| compound | space group | case | functional | remark | computed energy band gap [eV] | experiment |
|---|---|---|---|---|---|---|
| PrMnSi | P4/nmm, #129 | - | PBEsol | - | 0.00 | - |
| CsAgF<sub>5</sub> | C2/m, #12 | on the lattice of FrAgF5 | HSE06 | - | 0.00 | - |
| Mg2SiTe4 | I-42m | - | GAM | - | 1.75 | - |
| AgAlSe<sub>2</sub> | P-4m2, #115 | - | PBEsol | - | 0.65 | AgAlSe2 (chalcopyrite, I-42d): band gap = 2.55 eV |
| CsK<sub>2</sub>As | Fm-3m, #225 | - | PBE0 | - | 2.07 | - |
| RbBaAs | P6<sub>3</sub>/mmc, #194 | - | LDA | - | 0.43 | - |
| InSnSb | P3m1, #156 | +0.75% uniaxial strain along [0001] | HSE06 | - | 0.00 | - |
| CaLuS<sub>2</sub> | P4/mmm, #123 | - | HSE06 | - | 0.00 | - |
| Ti<sub>2</sub>W<sub>3</sub>C<sub>2</sub>N<sub>3</sub> | P-6m2, #187 | - | HSE06 | - | 0.00 | - |
| InN | - | - | revM06 | - | 2.25 | band gap = 0.67 eV (direct) |
| InGa<sub>2</sub>Al<sub>3</sub>P<sub>6</sub> | P-4m2, #115 | at 1 GPa | sX-LDA | - | 1.83 | - |
| Ga<sub>2</sub>Al<sub>3</sub>PSb<sub>4</sub> | R3m, #160 | - | WC | doubtful: the gap is so narrow that the bands may be crossed or inverted | 0.07 | - |
| MgCdZn<sub>2</sub>S<sub>4</sub> | I-42m, #121 | +1.5% uniaxial strain along [110], other dimensions held | DD-PBE0 | - | 3.43 | - |
| AgTlGeSe<sub>4</sub> | I-4, #82 | - | r2SCAN | - | 0.62 | - |
| NaCaP | P4/nmm, #129 | - | LC-ωPBE | - | 6.49 | - |
| ZrTa<sub>2</sub>Ga<sub>4</sub> | I4/mmm, #139 | - | PBEsol | - | 0.00 | - |
| ZrPdGe | F-43m, #216 | on the lattice of TiPdGe | r2SCAN | - | 0.87 | - |
| Fr2MoAgCl6 | Fm-3m | - | r2SCANh | - | 2.50 | - |
| Ti2W2C3 | I4/mmm | - | r2SCAN | - | 0.00 | - |
| Ti2MoPd | P4/mmm | - | N12 | - | 0.00 | - |
| In<sub>6</sub>PN<sub>4</sub>Sb | P3m1, #156 | - | HSE06 | - | 0.00 | - |
| Mn<sub>3</sub>ZnS<sub>2</sub>Te<sub>2</sub> | Pm, #6 | - | BLYP+U | - | 1.46 | - |
| MgCdZnSe3 | Cm | - | DSH+SOC | - | 2.61 | - |
| PtPd3Ge2Si2 | Amm2 | - | PBEsol | - | 0.00 | - |
| RbBaSb | P6<sub>3</sub>/mmc, #194 | - | AM05 | - | 0.00 | - |
| BaScLiSSe2 | Cmcm | +2% biaxial strain in the (100) plane, other dimensions held | HISS | - | 2.57 | - |
| AgAl<sub>3</sub> | Pmmn, #59 | - | OFR2 | - | 0.00 | - |
| RbMgN3O6 | R3 | - | HSE06 | - | 4.66 | - |
| Ga<sub>2</sub>BAs<sub>3</sub> | Imm2, #44 | - | HSE06 | - | 1.24 | - |
| Pt<sub>2</sub>Cd | P-3m1, #164 | on the lattice of Pt2Ag | HSE06 | - | 0.00 | - |
| HfTaS3Se | No. 156 | - | rVV10 | - | 0.00 | - |
| Zn<sub>3</sub>S<sub>2</sub>Se | I-4m2, #119 | -1% biaxial strain in the (100) plane | LDA | - | 1.52 | - |